amorphous In-Ga-Zn-O (In:Ga:Zn = 2:1:2), Zn atom (bonded to 4 O at 1.95 to 2.05 Å), defect-free quenched configuration #7 by LAK on r²SCAN geometries (remark: such values missed their lab check; a learned potential made the glass) → ⁶⁷Zn NQCC (C_Q) 8.2 MHz
a-In-Zn-O (cation ratio In:Zn = 1:2), Zn atom (bonded to 4 O at 1.90 to 2.20 Å), defect-free quenched configuration #3 by LAK on r²SCAN geometries (remark: such values missed their lab check; a learned potential made the glass) → ⁶⁷Zn NQCC (C_Q) -26.5 MHz
a-Ga-Zn-O (cation ratio Ga:Zn = 2:1), Zn atom (bonded to 4 O; 3.29 Å from the defect) at interstitial H (charge -1; as H on metal; nearest metals Ga at 1.5 Å, Ga at 2.6 Å, Ga at 2.8 Å, Ga at 3.1 Å and Zn at 3.1 Å) by HSE06 on r²SCAN geometries (remark: such values missed their lab check; a learned potential made the glass; usually not the lowest form at this charge; includes a lasting rearrangement of the glass; the sign means little, as η is near 1) → ⁶⁷Zn NQCC (C_Q) 21.8 MHz
amorphous In-Ga-Zn-O (In:Ga:Zn = 3:2:1), Zn atom (bonded to 4 O and 1 H; to 4 O without the defect; 1.96 Å from the defect) at an O vacancy holding one H (charge +1; as H on metal; the missing O was bonded to 2 In, 1 Ga and 1 Zn; nearest metals Ga at 1.9 Å, Zn at 2.1 Å, In at 2.3 Å, In at 2.7 Å and In at 3.2 Å) by DFT-r2SCAN (remark: such values missed their lab check; a learned potential made the glass) → ⁶⁷Zn NQCC (C_Q) 20.6 MHz, η (EFG) 0.58
a-In-Zn-O (cation ratio In:Zn = 1:5), Zn atom (bonded to 4 O; 1.73 Å from the defect) at an O vacancy (charge +2; the missing O was bonded to 1 In and 3 Zn; nearest metals Zn at 1.7 Å, Zn at 1.9 Å, Zn at 2.5 Å, In at 2.7 Å and Zn at 3.3 Å) by LAK on r²SCAN geometries (remark: such values missed their lab check; a learned potential made the glass; includes a lasting rearrangement of the glass) → ⁶⁷Zn NQCC (C_Q) 11.1 MHz
amorphous InGaZnO4, Zn atom (bonded to 5 O; to 4 O without the defect; 3.82 Å from the defect) at an O vacancy holding one H (charge -1; as H on metal; the missing O was bonded to 2 In and 2 Zn; nearest metals Zn at 1.8 Å, Zn at 2.0 Å, In at 2.1 Å, In at 2.6 Å and Zn at 3.8 Å) by LAK on r²SCAN geometries (remark: such values missed their lab check; a learned potential made the glass; it may ionize in a larger cell; metals trap two of the electrons, and in HSE06 such forms are almost never as stable as charge +1) → ⁶⁷Zn NQCC (C_Q) -14.1 MHz
amorphous In-Ga-Zn-O (In:Ga:Zn = 2:1:3), Zn atom (bonded to 4 O; 3.91 Å from the defect) at interstitial H (charge -1; as H on metal; nearest metals Zn at 1.6 Å, In at 1.9 Å, In at 3.1 Å, In at 3.3 Å and Zn at 3.5 Å) by LAK on r²SCAN geometries (remark: such values missed their lab check; a learned potential made the glass; usually not the lowest form at this charge) → ⁶⁷Zn NQCC (C_Q) 22.5 MHz
amorphous In-Ga-Zn-O (In:Ga:Zn = 1:4:1), Zn atom (bonded to 4 O; to 5 O without the defect; 2.26 Å from the defect) at an O vacancy holding one H (charge +1; as H on metal; the missing O was bonded to 2 Ga and 1 Zn; nearest metals Ga at 1.9 Å, Ga at 1.9 Å, Zn at 2.3 Å, Zn at 3.6 Å and Zn at 3.7 Å) by DFT-r2SCAN (remark: such values missed their lab check; a learned potential made the glass) → ⁶⁷Zn NQCC (C_Q) 23.5 MHz, η (EFG) 0.20
a-Ga-Zn-O (cation ratio Ga:Zn = 1:2), Zn atom (bonded to 4 O; 3.78 Å from the defect) at an O vacancy holding one H (charge -1; as H on metal; the missing O was bonded to 1 Ga and 2 Zn; nearest metals Zn at 1.5 Å, Ga at 1.6 Å, Zn at 1.9 Å, Ga at 3.2 Å and Zn at 3.2 Å) by LAK on r²SCAN geometries (remark: such values missed their lab check; a learned potential made the glass; metals trap two of the electrons, and in HSE06 such forms are almost never as stable as charge +1) → ⁶⁷Zn NQCC (C_Q) 20.0 MHz
amorphous In-Ga-Zn-O (In:Ga:Zn = 1:3:6), Zn atom (bonded to 4 O; 2.81 Å from the defect) at an O vacancy (charge +2; the missing O was bonded to 1 Ga and 3 Zn; nearest metals Zn at 1.7 Å, Ga at 2.3 Å, Ga at 2.6 Å, Zn at 2.8 Å and Zn at 2.8 Å) by DFT-r2SCAN (remark: such values missed their lab check; a learned potential made the glass; includes a lasting rearrangement of the glass; the sign means little, as η is near 1) → ⁶⁷Zn NQCC (C_Q) 27.4 MHz, η (EFG) 0.98
amorphous In-Ga-Zn-O (In:Ga:Zn = 3:1:2), Zn atom (bonded to 4 O; 2.50 Å from the defect) at an O vacancy holding two H (charge +2; as one H on metal and a hydroxyl; the missing O was bonded to 1 In and 2 Zn; nearest metals Zn at 1.9 Å, Zn at 2.0 Å, In at 2.1 Å, In at 3.3 Å and Ga at 3.4 Å) by DFT-r2SCAN (remark: such values missed their lab check; a learned potential made the glass) → ⁶⁷Zn NQCC (C_Q) 18.5 MHz, η (EFG) 0.86
amorphous In-Ga-Zn-O (In:Ga:Zn = 1:1:2), Zn atom (bonded to 3 O; to 4 O without the defect; 1.92 Å from the defect) at an O vacancy (charge 0; the missing O was bonded to 1 In, 1 Ga and 2 Zn; nearest metals Zn at 1.8 Å, In at 1.9 Å, Zn at 1.9 Å, Ga at 2.5 Å and Zn at 3.4 Å) by LAK on r²SCAN geometries (remark: such values missed their lab check; a learned potential made the glass) → ⁶⁷Zn NQCC (C_Q) -18.6 MHz